First-principles data

| Formula | Space group | System | Method | Remark | Result |
|---|---|---|---|---|---|
| amorphous indium gallium zinc oxide with an atomic ratio of In:Ga:Zn = 1:2:1 | - | O atom (neighbours Ga at 1.87 Å (which has 5 O), Ga at 1.88 Å (5 O), Zn at 2.01 Å (5 O)), defect-free, quenched sample 1, 1 eV broadening, energy scale calibrated to ZnO's measured peak | r2SCAN with a full core hole | such values missed their lab check; a learned potential made the glass | O K-edge NEXAFS peak position (5th of 5) 545.6 eV |
| CHCCHCC on Mo(110) | - | - | rev-vdW-DF2 | - | d(C_ads–Mo_surf), shortest 2.10 Å; maximum C–C bond distance in the adsorbate 1.47 Å; d_C–H of the adsorbed species 1.10 Å |
| dipolar dissociation (DD) channel e⁻ + RuClBr → Br⁻ + [RuCl]⁺ + e⁻ (gas phase) | - | - | B2GP-PLYP-D3(BJ)//ωB97X-D3(BJ) | not checked against measurements | thermodynamic threshold (T = 0 K) 8.33 eV |
| gaseous RuF4 | - | name: ruthenium tetrafluoride | r2SCAN-D4//ωB97X-D3(BJ) | - | electronic energy of the singlet state with respect to the quintet state 0.98 eV; triplet energy relative to the quintet (without ZPE) 0.69 eV |
| InGaZnO4 | P2/m, No. 10 | Al_Ga–F_i pair, Ga and Zn ordered in rows, charge 0, spin 1/2, about C1 symmetry, nucleus: F with 1 Al at 1.78 Å and 2 Zn at 1.97 to 2.13 Å, part of the defect, 2.18 Å from the atom with the most spin | HSE06 | in a test radical the isotropic part was over 25% off the all-electron value | ¹⁹F isotropic hyperfine interaction A_iso 76.9 MHz; anisotropic ¹⁹F hyperfine constant b (A∥ = a + 2b) 89.4 MHz |
| TiO2 in the amorphous state | - | reaction Ti-O + H2O → Ti-OH + H-O of one molecule with one Ti-O bond, at one 1.77 Å bond picked as typical, with the attacked Ti bonded to 6 O, and the leaving O to 2 Ti at an angle of 155° to the bond, before the molecule comes | r2SCAN+rVV10 | a learned potential made the glass | Bader effective charge of the Ti being attacked 2.29 e; net Bader charge on the departing O -1.10 e |
| interface in the body-centred cubic Mo(110)/CsCl-type RuAl(110) stack | - | listed from the bottom up, matched at 4:2 surface cells, strained by up to 2.8%, close-packed rows parallel | r2SCAN | an idealized interface | d⊥ between lower Mo and upper RuAl 2.20 Å; nearest-neighbour Mo–Al distance from the lower Mo to the upper RuAl 2.78 Å; nearest-neighbour Mo–Ru distance from the lower Mo to the upper RuAl 2.59 Å |
| gas-phase reaction AgCl(N2) → AgCl + N2 | - | - | a collision-limit estimate on r2SCAN-D4//PBE0-D3(BJ) | not checked against measurements | maximum possible log10 k∞ at 200 °C, k∞ in s⁻¹ 9.3; maximum possible log10 k∞ at 300 °C, k∞ in s⁻¹ 10.6; maximum possible log10 k∞ at 400 °C, k∞ in s⁻¹ 11.5 |
| N(O) substitutional point defect at the 180° domain wall with (100) wall plane in FE orthorhombic Pca2_1 HfO2 | - | with the tetragonal pattern reversed and the polar layers in register, charge -1, defect at (0.25, 0.25, 0.25) of the non-polar parent's cell, 4-fold O site, one defect per 51 Å² of wall | r2SCAN on r2SCAN+rVV10 geometries | not checked against measurements; uncorrected for its images' field, which can attract the wall | defect binding energy at the domain wall, where positive values favor binding -0.008 eV; defect energy offset between the two domains, magnitude 0.002 eV |
| α-cristobalite SiO2(101) with 4.9 single silanols per nm² | - | recoil ejection of OH from the surface, kick along the outward normal to the group OH as a whole, which has 1 O-Si bond to the surface and whose O lies 0.18 Å below the highest atom, 1.63 nm² cell at 0 K | HSE06 on r2SCAN geometries | not checked against measurements | energy required to fully detach neutral OH without re-optimisation of either fragment 6.10 eV |
| interstitial H near the interfaces of the Si(001)/SiO2/Hf0.5Zr0.5O2 stack | - | 1.5 Å into the amorphous Hf0.5Zr0.5O2 from interface 3, the second interface of SiO2 with Hf0.5Zr0.5O2, bonded to 1 O at charge +1, bonded to 1 Hf at charge -1 | TASK | one site in one model; one charge is only metastable; the same calculation in HSE06 missed its lab check | defect level (+1/0) above EV of silicon 2.10 eV; defect level (0/-1) above EV of silicon -1.15 eV |
| the reaction cyclo[CCH2CH2CHCCHCH2CH]* → cyclo[CCCH2CH2CCHCH2CH]* + H* on Ir(111) | - | - | harmonic transition-state theory on RPBE//rev-vdW-DF2 | - | log10 of the forward rate constant in s⁻¹ at 200 °C 10.2; log10 of the forward rate constant in s⁻¹ at 300 °C 10.8; log10 of the forward rate constant in s⁻¹ at 400 °C 11.2; log10 kb (s⁻¹ per site, unit coverages) at 300 °C 7.4 |
| interstitial H near the interface of SiO2 on Si0.5Ge0.5(001) strained to Si | - | 1.8 Å into the amorphous SiO2 from interface 1, bonded to 1 Si at charge +1, bonded to 1 Si at charge -1 | HISS | one site in one model; one charge is only metastable; the same calculation in HSE06 missed its lab check | energy of the +1/0 transition level relative to the valence-band edge of Si0.5Ge0.5 -0.17 eV |
| Ru2Al3 | I4/mmm | Cl at the Al position, the 4e Al site | LAK + defect scattering theory | not checked against measurements | Δρ0,avg/c in the dilute limit 31.2 μΩ cm per at.% |
| non-crystalline HfO2 carrying 6.7 OH per nm² of surface | - | surface Hf atom (bonded to 6 O, and to F of the adsorbate; 3.1 Å below the adsorbate-free surface's top heavy atom) beside reacted ClF3 (split into ClF (with no bond to the surface) and 2 × F (on Hf)), coverage 0.84 per nm² | r2SCAN ΔSCF on r2SCAN+rVV10 geometries | its lab check passed, but had no case like this; one small patch, and a learned potential made the glass; its calibration, in a metal, may not carry over; other products may be lower; less sure for a transition metal in a compound | Hf 4f7/2 binding energy (referenced to the vacuum level of the adsorbate-free surface, calibrated to one measured line) 20.81 eV |
| SiO2 on 4H-SiC(0001) and (000-1) | - | O atom (bonded to 1 C at 1.47 Å and 1 Si at 1.64 Å with an angle of 115°; bonded to the added C; 0.8 Å into the amorphous SiO2 from the interface at the Si face (0001) of 4H-SiC) at interstitial C (charge 0; 1.0 Å into the amorphous SiO2 from the interface at the Si face (0001) of 4H-SiC) in a stack | r2SCAN ΔSCF on HSE06 geometries | atoms' shifts narrowly missed their lab check; one small model of the interface; a bond of the stack has broken | O 1s XPS peak shift toward higher binding energy from the average position inside the amorphous SiO2 before the defect is introduced -0.91 eV |
| CH4 on clean InP(110) | - | coverage 0.68 per nm², intact | r2SCAN+rVV10 | - | Q_Bader(adsorbate), net -0.01 e; E_vac(after adsorption) − E_vac(before adsorption) -0.14 eV |
| gas-phase dissociative ionization e⁻ + BH(NMe2)2 → B(NMe2)2⁺ + H + 2 e⁻ | - | - | B2GP-PLYP-D3(BJ)//ωB97X-D3(BJ) | not checked against measurements | thermodynamic threshold (T = 0 K) 9.28 eV |
| the gas-phase dissociative ionization e⁻ + SiMe3(NCO) → SiMe3 + NCO⁺ + 2 e⁻ | - | - | r2SCAN-D4//ωB97X-D3(BJ) | not checked against measurements | thermodynamic threshold (T = 0 K) 16.88 eV |
| antipolar orthorhombic (Pbca) Hf0.5Zr0.5O2 with La on 6.25% of the cation sites and F on 3.12% of the anion sites | - | stress-free, one quasi-random Hf15Zr15La2O62F2 cell | HSE06 on r2SCAN+rVV10 geometries | not checked against measurements | E − E_Pca2_1 -3.5 meV per formula unit |
| cation-codoped polar orthorhombic ZrO2 containing Al (6.25% of cation sites) and Ta (6.25% of cation sites) | - | stress-free, one quasi-random Zr28Al2Ta2O64 cell | HSE06 | not checked against measurements | calculated band-gap energy (counting any defect levels) 5.36 eV |
| Gd(Zr) substitutional point defect at the 180° domain wall with (010) wall plane in FE orthorhombic Pca2_1 ZrO2 | - | with the tetragonal pattern kept and the polar layers in register, charge -1, defect at (0, 0, 0) of the non-polar parent's cell, one defect per 54 Å² of wall, wall moving with oxygen staying in its cation tetrahedron | PBEsol on r2SCAN+rVV10 geometries | not checked against measurements; the wall slides freely from some places; uncorrected for its images' field, which can attract the wall | activation energy of the single wall step that crosses the defect, taken in the easier direction 0.081 eV; energy barrier for the domain wall to step through the defect in the harder direction 0.203 eV; highest overall energy barrier for domain-wall motion past the defect in the easier direction 0.286 eV; largest overall uphill energy for the domain wall to get past the defect, harder of the two directions 0.345 eV |
| W substituting for Ni at the Σ5 (310)[001] symmetric tilt grain boundary in NiAl with the CsCl structure | - | most stable site, one solute atom per 0.78 nm² | r2SCAN | - | distance between the tungsten solute and its closest aluminum neighbor 2.62 Å; distance between the tungsten solute and its closest nickel neighbor 2.73 Å; magnetic moment of the W solute (Hirshfeld) 0.00 μ_B; volume of the Voronoi polyhedron around the W solute 14.5 Å³ |
| 2H-phase MoS2 (P63/mmc) with 2% Ta-for-Mo substitution (dopant concentration 3.7×10²⁰ cm⁻³) | - | bulk layered crystal, periodic array of neutral dopants, at the undoped r2SCAN+rVV10 lattice, no spin-orbit coupling | TASK on r2SCAN+rVV10 geometries | not checked against measurements | rigid-band Fermi energy measured downward from the valence band edge of the dopant-free host at matched hole density 0.252 eV; rigid-band density of states at the Fermi level of the undoped host at the same hole concentration 2.2e+21 per eV per cm³ |
| Rh(CH2CHCCH2)Cp adsorbed on Rh(111) | - | - | rev-vdW-DF2 | this method missed its lab check | formation energy w.r.t. Rh(s) + CH4(g) + H2(g) 7.96 eV |
| β-Si3N4 | P63/m | interstitial N, charge +2, spin 1/2, about Cs symmetry, nucleus: N with 3 Si at 1.68 to 1.76 Å, 3.35 Å from the atom with the most spin, mean of 2 alike | HSE06 | - | ¹⁴N Fermi contact hyperfine constant 2.97 MHz; dipolar hyperfine coupling T of ¹⁴N (A∥ = A_iso + 2T) 1.41 MHz; e²Qq/h (¹⁴N) -2.04 MHz; asymmetry of the EFG tensor 0.28; site spin magnetisation (Voronoi-cell integration) 0.023 electrons; l = 0 projected spin population in the atom's PAW sphere 0.001 electrons |
| clean (10-10)-oriented AlN surface | - | S atom (in SH; bonded to H, and to Al of the surface) of reacted H2S (split into SH (on Al) and H (on N)), coverage 1.08 per nm² | HSE06 ΔSCF on r2SCAN+rVV10 geometries | not checked against measurements; other products may be lower | shift in S 2p3/2 core ionisation energy relative to sulfur attached to 2 H in H2S gas -3.55 eV |
| gas-phase dissociative ionization e⁻ + CH2(SiMe3)2 → (CH3)2SiCH2Si(CH3)3⁺ (rearranged) + CH3 + 2 e⁻ | - | parent molecule: bis(trimethylsilyl)methane | r2SCAN-D4//ωB97X-D3(BJ) | not checked against measurements | thermodynamic threshold (T = 0 K) 9.33 eV |
| clean (110)-oriented RuAl surface | - | C atom (bonded to H and 2 C, and to Ru and Al of the surface; one of 2 alike) of intact adsorbed (benzene)(1,3-cyclohexadiene)ruthenium, coverage 1.00 per nm² | r2SCAN on r2SCAN+rVV10 geometries | partly dissociated, with a bond stretched by over 18%; at best metastable, as a reacted form is lower | ground-state Bader charge of C -0.26 e; Bader charge of C with the core hole (hole charge included) -1.27 e; gain in QTAIM electron population of the adsorbate due to the core hole (exaggerates the charge transfer) 0.82 |
| amorphous indium gallium zinc oxide with an atomic ratio of In:Ga:Zn = 4:2:3 | - | O atom (bonded to 3 In and 1 Zn; 3.27 Å from the defect) at an O vacancy holding one H (charge -1; as H on metal; the missing O was bonded to 1 In, 1 Ga and 2 Zn; nearest metals In at 1.4 Å, In at 2.1 Å, In at 2.1 Å, Zn at 3.0 Å and Ga at 3.4 Å) | LAK on r2SCAN geometries | such values missed their lab check; a learned potential made the glass; metals trap two of the electrons, and in HSE06 such forms are almost never as stable as charge +1 | NQCC C_Q for ¹⁷O -2.41 MHz |
| ligand loss from Ru(acac)(CH3C(O)CHC(CH2)O)* to give Ru(acac)* and CH3C(O)CHC(CH2)O* on Ru(10-11) | - | acac: acetylacetonate | rev-vdW-DF2 | this method puts whole depositions too far uphill; close to its periodic image, so may depend on the cell's size | surface reaction energy ΔE, each adsorbate in its own cell -0.50 eV |
| reaction cyclo[CH(Si)CHCHCHCH]* → (Cp)* + Si* on Si-terminated C49-TiSi2(021) (axes a < c < b) | - | - | RPBE//rev-vdW-DF2 | not checked against measurements | surface reaction energy ΔE, each adsorbate in its own cell 0.39 eV |